Simulation summary

Compound & Symmetry & System & Theory & Remark & Result \\
\hline
HfZrPt2AlBi & I-4 & -1% uniaxial strain along [001] & r2SCAN & - & harmonic mean of the directional hole effective masses 0.676 mₑ; strain-induced change in total energy 0.998 meV/atom; σ$_{uniaxial}$ (tensile > 0) -1.501 GPa \\
PbCd$_3$Te$_4$ & R3m & - & PBEsol & - & harmonic mean of the directional hole effective masses 0.542 mₑ \\
SrMgYTaO6 & F-43m & on the lattice of BaMgYTaO6 & r2SCAN & - & harmonic mean of the directional hole effective masses 1.159 mₑ \\
TlInF$_6$ & R$\bar{3}$ & - & WC & doubtful & harmonic mean of the directional hole effective masses 2.164 mₑ \\
Ba$_2$Sr$_4$N$_3$H$_3$ & C2/m & biaxial ε$_∥$ = +1%, (010) plane & r2SCAN+rVV10 & doubtful & harmonic mean of the directional hole effective masses 1.935 mₑ \\
MgHg$_2$Zn$_3$Te$_6$ & P3m1 & - & LDA & - & harmonic mean of the directional hole effective masses 0.128 mₑ \\
Ca$_2$SF$_2$ & P$\bar{3}$m1 & - & PBEsol & doubtful & harmonic mean of the directional hole effective masses 1.139 mₑ \\
HP1-SiS$_2$ & - & under uniaxial strain of -3.6% in the [001] direction, other dimensions fixed & BEEF-vdW & - & harmonic mean of the directional hole effective masses 1.522 mₑ; strain-induced change in total energy 6.972 meV/atom; σ$_{uniaxial}$ (tensile > 0) -2.428 GPa \\
AlBNP & C2/m & pressurized to 15 GPa & LDA & - & harmonic mean of the directional hole effective masses 0.445 mₑ \\
YInF$_6$ & R$\bar{3}$ & - & LDA & doubtful: it relaxed to a cell whose proportions differ from the given one's by over 8% & harmonic mean of the directional hole effective masses 2.557 mₑ; Voigt–Reuss–Hill shear modulus 17.69 GPa; VRH Young's modulus 47.70 GPa; elastic stiffness c11 64.44 GPa; elastic stiffness c12 37.54 GPa \\
Ag$_3$AsS$_4$ & Pmn2$_1$ & - & MS-B86bl & doubtful & harmonic mean of the directional hole effective masses 0.633 mₑ \\
As$_2$S$_3$ & Pnma & - & r2SCAN+rVV10 & doubtful & harmonic mean of the directional hole effective masses 0.843 mₑ \\